Calculated properties

tetragonal MnPd in #123
functional: EV93
remark: not the ground state
magnetic moment: 2.21 μB per atom

tetragonal Fe₂Pt₂PdNi in #99
functional: r2SCAN
magnetic moment: 1.35 μB per atom